{"compound": "CuCoTiO4", "space_group": "Imma", "system": "-0.5% biaxial strain in the (001) plane", "method": "PET-OMAD-S (machine-learned potential)", "energy relative to the unstrained cell [meV/atom]": 0.353, "mean in-plane stress, positive in tension [GPa]": -1.129}
{"compound": "Sn3SSe5", "space_group": "P3m1", "system": "-3% uniaxial strain along [0001]", "method": "PBE+D3(BJ)", "energy relative to the unstrained cell [meV/atom]": 2.368, "uniaxial stress, positive in tension [GPa]": -0.918}
{"compound": "monoclinic BaSrHfTiO6", "space_group": "Cm", "system": "-1% strain applied along the [001] axis", "method": "PET-MAD-S 1.6 (machine-learned potential)", "energy relative to the unstrained cell [meV/atom]": 1.070, "uniaxial stress, positive in tension [GPa]": -2.599}
{"compound": "indium mononitride (InN)", "system": "(11-20) in-plane biaxial strain of -3.6%", "method": "MACE-MPA-0 (machine-learned potential)", "energy relative to the unstrained cell [meV/atom]": 24.03, "mean in-plane stress, positive in tension [GPa]": -6.447}
{"compound": "TiV4Si3", "space_group": "I4/mcm", "system": "+2.4% biaxial strain in the (001) plane", "method": "MACE-MPA-0 (machine-learned potential)", "energy relative to the unstrained cell [meV/atom]": 17.96, "mean in-plane stress, positive in tension [GPa]": 8.634}
{"compound": "monoclinic antimony(III) bromide (SbBr3)", "space_group": "C2/m", "system": "-0.8% strain applied along the [100] axis", "method": "PBE+D3(BJ)", "energy relative to the unstrained cell [meV/atom]": 0.167, "uniaxial stress, positive in tension [GPa]": -0.162}
{"compound": "tetragonal ordered Na0.5Li0.5Cl", "space_group": "P4/mmm", "system": "(001) in-plane biaxial strain of -1.5%", "method": "PET-MAD-S 1.6 (machine-learned potential)", "energy relative to the unstrained cell [meV/atom]": 2.071, "mean in-plane stress, positive in tension [GPa]": -1.170}
{"compound": "tetragonal MnFePdNi5", "space_group": "P4/mmm", "system": "(100) in-plane biaxial strain of -1.6%", "method": "MACE-MPA-0 (machine-learned potential)", "energy relative to the unstrained cell [meV/atom]": 5.315, "mean in-plane stress, positive in tension [GPa]": -4.586}
{"compound": "rhombohedral ordered Ge0.625Si0.375", "space_group": "R3m", "system": "(0001) in-plane biaxial strain of -1.5%", "method": "PET-OMat-S (machine-learned potential)", "energy relative to the unstrained cell [meV/atom]": 5.425, "mean in-plane stress, positive in tension [GPa]": -2.642}
{"compound": "β-Ag2Te", "space_group": "P21/c", "system": "+4.5% biaxial strain in the (001) plane, other dimensions held", "method": "GGA-PBE", "energy relative to the unstrained cell [meV/atom]": 26.57, "mean in-plane stress, positive in tension [GPa]": 3.102}
{"compound": "HfZrSi2", "space_group": "Pmc21", "system": "+1.2% shear strain between [001] and [010]", "method": "PET-OMAD-S (machine-learned potential)", "energy relative to the unstrained cell [meV/atom]": 0.777, "shear stress [GPa]": 1.178}
{"compound": "Pb2SSe", "space_group": "C2/m", "system": "+3% biaxial strain in the (001) plane, other dimensions held", "method": "r²SCAN", "energy relative to the unstrained cell [meV/atom]": 19.22, "mean in-plane stress, positive in tension [GPa]": 3.446}
{"compound": "monoclinic ordered CaBr1.5Cl0.5", "space_group": "Pm", "system": "-1.2% strain applied along the [001] axis", "method": "GGA-PBEsol", "energy relative to the unstrained cell [meV/atom]": 0.262, "uniaxial stress, positive in tension [GPa]": -0.194}
{"compound": "BiSbTe3", "system": "sheet, +3% biaxial strain in its plane", "method": "SevenNet-0 (machine-learned potential)", "energy relative to the unstrained cell [meV/atom]": 7.204, "mean in-plane stress, positive in tension [N/m]": 1.090}
{"compound": "hexagonal ordered W0.5Mo0.5S2", "space_group": "P-6m2", "system": "(0001) in-plane biaxial strain of +2.25%", "method": "PBE+D3(BJ)", "energy relative to the unstrained cell [meV/atom]": 15.36, "mean in-plane stress, positive in tension [GPa]": 6.065}
{"compound": "Co3Ni2Si10", "space_group": "C2/m", "system": "+2% uniaxial strain along [010], other dimensions held", "method": "MACE-MPA-0 (machine-learned potential)", "energy relative to the unstrained cell [meV/atom]": 4.628, "uniaxial stress, positive in tension [GPa]": 5.484}
{"compound": "red mercury diiodide", "system": "(001) in-plane biaxial strain of -1.2%", "method": "PET-OMAD-S+D3(BJ) (machine-learned potential)", "energy relative to the unstrained cell [meV/atom]": 0.618, "mean in-plane stress, positive in tension [GPa]": -0.228}
{"compound": "rhombohedral ordered WSe0.25S1.75", "space_group": "R3m", "system": "(0001) in-plane biaxial strain of -0.5%", "method": "GFN1-xTB (tight binding)", "energy relative to the unstrained cell [meV/atom]": 0.643, "mean in-plane stress, positive in tension [GPa]": -1.208}
{"compound": "orthorhombic CuAgCr2Ti2S8", "space_group": "Imm2", "system": "+3% strain applied along the [100] axis", "method": "CHGNet 0.3.0 (machine-learned potential)", "energy relative to the unstrained cell [meV/atom]": 3.237, "uniaxial stress, positive in tension [GPa]": 1.748}
{"compound": "trigonal Ga3As2Sb", "space_group": "P3m1", "system": "[11-20]–[1-100] shear strain: +4.5%", "method": "SevenNet-0+D3(BJ) (machine-learned potential)", "energy relative to the unstrained cell [meV/atom]": 3.407, "shear stress [GPa]": 0.980}
{"compound": "YScSi2O7", "space_group": "C2", "system": "+1% biaxial strain in the (001) plane", "method": "CHGNet 0.3.0 (machine-learned potential)", "energy relative to the unstrained cell [meV/atom]": 1.421, "mean in-plane stress, positive in tension [GPa]": 1.794}
{"compound": "tetragonal K2Zn6O7", "space_group": "P4_2/mnm", "system": "(100) biaxial strain, ε_∥ = +1.5%, ε_⊥ = 0", "method": "SevenNet-l3i5 (machine-learned potential)", "energy relative to the unstrained cell [meV/atom]": 1.349, "mean in-plane stress, positive in tension [GPa]": 2.314}
{"compound": "monoclinic SnGe3Si2N8", "space_group": "Pm", "system": "[001]–[010] shear strain: +2.25%", "method": "SevenNet-0 (machine-learned potential)", "energy relative to the unstrained cell [meV/atom]": 1.186, "shear stress [GPa]": 1.332}
{"compound": "NbMoTe4", "system": "two-dimensional (2D) nanosheet, isotropic in-plane strain of +1%", "method": "PET-MAD-S 1.6 (machine-learned potential)", "energy relative to the unstrained cell [meV/atom]": 1.839, "mean in-plane stress, positive in tension [N/m]": 0.755}
{"compound": "LaAlH6", "space_group": "R-3m", "system": "+0.5% biaxial strain in the (0001) plane", "method": "GGA-PBEsol", "energy relative to the unstrained cell [meV/atom]": 0.174, "mean in-plane stress, positive in tension [GPa]": 0.837}
{"compound": "Nb2Cr2CN", "space_group": "P4mm", "system": "-3% uniaxial strain along [100]", "method": "PET-OMAD-S (machine-learned potential)", "energy relative to the unstrained cell [meV/atom]": 10.13, "uniaxial stress, positive in tension [GPa]": -10.16}
{"compound": "triclinic HgV2P4O14", "space_group": "P-1", "system": "(010) in-plane biaxial strain of -1%", "method": "AM05", "remark": "doubtful", "energy relative to the unstrained cell [meV/atom]": 0.910, "mean in-plane stress, positive in tension [GPa]": -1.202}
{"compound": "tetragonal indium(II) selenide (InSe)", "space_group": "I4/mcm", "system": "-2% strain applied along the [001] axis", "method": "MACE-MPA-0 (machine-learned potential)", "energy relative to the unstrained cell [meV/atom]": 2.175, "uniaxial stress, positive in tension [GPa]": -1.172}
{"compound": "NbNO", "space_group": "I41md", "system": "+3% biaxial strain in the (001) plane, other dimensions held", "method": "AM05", "energy relative to the unstrained cell [meV/atom]": 38.17, "mean in-plane stress, positive in tension [GPa]": 14.39}
{"compound": "Mg3ZnO4", "space_group": "R-3m", "system": "-2% biaxial strain in the (0001) plane", "method": "SevenNet-0+D3(BJ) (machine-learned potential)", "energy relative to the unstrained cell [meV/atom]": 8.179, "mean in-plane stress, positive in tension [GPa]": -7.246}
{"compound": "trigonal ordered Sn0.25Ge0.75", "space_group": "P3m1", "system": "[1-100]–[11-20] shear strain: +3%", "method": "GFN1-xTB (tight binding)", "energy relative to the unstrained cell [meV/atom]": 1.585, "shear stress [GPa]": 0.621}
{"compound": "tungsten(IV) telluride (WTe2)", "system": "two-dimensional (2D) nanosheet, isotropic in-plane strain of +0.8%", "method": "SevenNet-0 (machine-learned potential)", "energy relative to the unstrained cell [meV/atom]": 0.914, "mean in-plane stress, positive in tension [N/m]": 0.477}